Simulation summary

formula, space group, system, theory, remark, result
Zr3WN6, Cmc21, -, HSE06, -, volume per atom 12.4 Å³/atom
Cs2US4, I4/mmm, "Ta substituting for U, 1 in 5", PBEsol, -, unit-cell edge length a 5.104 Å; lattice parameter c 17.10 Å; avg. dopant–NN distance (6 neighbors) 2.436 Å; per-atom volume change ΔV/V0 -2.181 %
HfSeTe, C2/m, "point defect Hf(i)^{0}, relative to the pure elements, supercell of 36 atoms", optB88-vdW, doubtful: it includes the strain energy of another functional's geometry, E_f -0.22 eV
K2RuBr6 (110) surface, C2/m, 11.7-Å-thick slab, HSE06, -, net magnetization 0.22 μB/atom
RbKH2I4, I422, -, WC, doubtful: it includes the strain energy of another functional's geometry, ΔH_mix relative to KHI2 (I4/mcm) and RbHI2 (I4/mcm) 1.817 meV per atom
InGa5N5Sb, P3m1, "point defect v(Ga)^{0} (site 5 of 5), relative to the pure elements, supercell of 36 atoms", r2SCAN-L, doubtful: it includes the strain energy of another functional's geometry, E_f 6.35 eV
HfZr5NbN7, R3m, "point defect Hf(Zr)^{0} (site 4 of 5), 42 atoms per supercell", HSE06, -, density of electronic states g(E) within roughly 0.4 eV on either side of the Fermi level 0.284 states/eV per atom
ordered Ta0.5Nb1.5IrAl3, P3m1, -, PET-OMat-S (machine-learned potential), -, shear sound speed (polycrystalline) 3.272 km/s; elastic Debye temperature θD 432.2 K
ordered ZrW0.5Mo0.5S4, Pm, "point defect Nb(Zr) (site 2 of 2), 1 in every 8 substituted", HSE06+D3(BJ), doubtful: it includes the strain energy of another functional's geometry, ΔE_sub 0.62 eV
SrAs (100) surface, Immm, 11.4-Å-thick slab, HSE06, -, ionization potential 3.14 eV
CsCdInP2, C2/m, "(100) surface, 13.7 Å film", HSE06, -, avg. NN distance rNN 2.767 Å; slab thickness between the outermost nuclei 11.15 Å; shortest interatomic contact 2.534 Å
Cr2TiTa2C5, R3m, -, r²SCAN, not the ground state, density of electronic states g(E) within roughly 0.4 eV on either side of the Fermi level 0.311 states/eV per atom; spin polarization near the Fermi level 30.79 %; largest local magnetic moment (spin contribution) 2.266 μ_B
RhPt8Pd2 (001) surface, C2/m, 5.9-Å-thick slab, r²SCAN, -, WF 5.04 eV
BaMg4In8, C2/m, "point defect N(i)^{0}, relative to the pure elements, supercell of 26 atoms", PET-OMAD-S (machine-learned potential), doubtful, E_f 0.23 eV
FeCoNi8, P4/m, -, MACE-MPA-0 (machine-learned potential), -, E_form -0.03 eV per atom
tetragonal RbKMgH4, "I4mm, #107", "neutral K antisite on the Rb site, 63-atom supercell, referenced to the pure elements", HSE06, doubtful: it includes the strain energy of another functional's geometry, E_f -0.12 eV